Simulation summary

According to DFT (r2SCAN), amorphous Hf56Lu44 oxynitride with 50% N (remark: a learned potential made the glass) has an εs of 21.6.
According to hybrid DFT (HSE06), amorphous Ge0.34As0.19Sb0.07S0.4 (remark: a learned potential made the glass) has a computed band gap excluding tail states of 1.99 eV.
According to r²SCAN+rVV10, amorphous Si0.62P0.17B0.16Y0.05O1.98 (remark: a learned potential made the glass) has a dens. of 2.370 g/cm^3, an elastic modulus of 57.8 GPa, a mean coordination of the cations of 3.95, a mean nearest-neighbour bond distance of 1.619 Å and an energy of formation of -2.82 eV atom⁻¹.
At the r²SCAN+rVV10 level, amorphous Sb33Ge5Se62 (remark: a learned potential made the glass) shows a dens. of 5.041 g/cm^3, an elastic modulus of 20.0 GPa, a mean nearest-neighbour bond distance of 2.595 Å and an energy of formation of -0.193 eV atom⁻¹.
According to DFT (r2SCAN), amorphous Zn0.5Si0.23W0.2Mg0.07O1.63 (remark: a learned potential made the glass) has an εs of 10.4.
According to r²SCAN with HSE06's shift, amorphous B0.39Li0.3Si0.26P0.05O1.38 (remark: a learned potential made the glass) has a computed band gap energy by the Tauc method of 7.36 eV and an index of refraction at 633 nm of 1.512.
At the r²SCAN+rVV10 level, amorphous silicon aluminum yttrium oxynitride (Al/(Si+Al+Y) = 0.18, Y/(Si+Al+Y) = 0.18, N/(N+O) = 0.14) (remark: a learned potential made the glass) shows a dens. of 3.147 g/cm^3, an elastic modulus of 104 GPa, a mean coordination of the cations of 4.49, a mean nearest-neighbour bond distance of 1.856 Å and an energy of formation of -2.86 eV atom⁻¹.
At the DFT (r2SCAN) level, amorphous Si0.67K0.28Li0.05O1.505 (remark: a learned potential made the glass) shows an εs of 6.06.
According to DFT (r2SCAN), amorphous Fe0.83Ni0.05B0.12 (remark: a learned potential made the glass) has a dens. of 7.525 g/cm^3, a ⟨CN⟩ of 12.4, a mean nearest-neighbour bond distance of 2.519 Å and an energy of formation of 0.0753 eV atom⁻¹.
According to r²SCAN+rVV10, amorphous Si0.61B0.27Ge0.12O1.865 (remark: a learned potential made the glass) has a dens. of 2.326 g/cm^3, an elastic modulus of 45.5 GPa, a mean coordination of the cations of 3.72, a mean nearest-neighbour bond distance of 1.580 Å and an energy of formation of -2.70 eV atom⁻¹.
According to r²SCAN with HSE06's shift, amorphous silicon aluminum oxynitride (Al/(Si+Al) = 0.35, N/(N+O) = 0.5) (remark: a learned potential made the glass) has a computed band gap energy by the Tauc method of 5.19 eV and an index of refraction at 633 nm of 1.827.
At the r²SCAN with HSE06's shift level, amorphous Ge0.25Si0.05Sb0.11Se0.59 (remark: a learned potential made the glass) shows an index of refraction at 1550 nm of 2.882.
At the r²SCAN with HSE06's shift level, amorphous silicon magnesium boron oxynitride (Mg/(Si+Mg+B) = 0.4, B/(Si+Mg+B) = 0.06, N/(N+O) = 0.35) (remark: a learned potential made the glass) shows a computed band gap energy by the Tauc method of 4.88 eV and an index of refraction at 633 nm of 1.737.
At the DFT (r2SCAN) level, amorphous silicon lanthanum aluminum oxynitride (La/(Si+La+Al) = 0.36, Al/(Si+La+Al) = 0.19, N/(N+O) = 0.2) (remark: a learned potential made the glass) shows a ΔEf of -2.886 eV atom⁻¹.
According to r²SCAN with HSE06's shift, amorphous Si0.5B0.4Al0.1O1.75 (remark: a learned potential made the glass) has a computed band gap energy by the Tauc method of 7.72 eV and an index of refraction at 633 nm of 1.462.
At the r²SCAN+rVV10 level, amorphous Ge0.37Se0.63 (remark: a learned potential made the glass) shows a dens. of 4.328 g/cm^3, an elastic modulus of 19.2 GPa, a ⟨CN⟩ of 2.71, a mean nearest-neighbour bond distance of 2.393 Å and an energy of formation of -0.192 eV atom⁻¹.